First-principles data

PBEsol predicts that the (101) surface of YB2C2 (#140) (8.5 Å thick film) has a DOS within ~0.2 eV of EF of 0.184 states/eV per atom. r2SCAN gives CoPdNi2 (#187) a DOS within ~0.2 eV of EF of 1.038 states/eV per atom, a mean magnitude of the group velocity on the Fermi surface of 3.273 10⁵ m/s, an electron spin polarization in an energy window around EF of -69.19 % and a largest atomic spin magnetic moment of 1.999 Bohr magnetons. r2SCAN+SOC gives the (100) surface of Co3Pt (I4/mmm) (3.6 Å film) a DOS within ~0.2 eV of EF of 0.641 states/eV per atom, a largest atomic spin magnetic moment of 2.060 Bohr magnetons and a largest magnitude of the atomic orbital moment μL of 0.144 Bohr magnetons. PBEsol predicts that ScPd4Ga2Al (#166) has a DOS within ~0.2 eV of EF of 0.419 states/eV per atom, a Hill shear modulus of 39.18 GPa, an E_VRH of 108.2 GPa, an elastic tensor component C11 of 229.1 GPa, an elastic tensor component C12 of 126.2 GPa and an elastic tensor component C13 of 112.3 GPa. PBEsol gives YPd2Si (P63/mmc) a DOS within ~0.2 eV of EF of 0.455 states/eV per atom, a Hill shear modulus of 52.12 GPa, an E_VRH of 138.1 GPa, an elastic tensor component C11 of 220.9 GPa, an elastic tensor component C12 of 126.6 GPa and an elastic tensor component C13 of 83.71 GPa. MVS gives Ti4RuPd (P4/mmm) a DOS within ~0.2 eV of EF of 0.662 states/eV per atom. PBEsol predicts that the (11-20) surface of SrAuAg (#187) (11.8 Å thick film) (remark: doubtful) has a DOS within ~0.2 eV of EF of 0.285 states/eV per atom. HSE06 predicts that the (101) surface of RhPdBi4 (#123) (15.4 Å thick film) has a DOS within ~0.2 eV of EF of 0.481 states/eV per atom.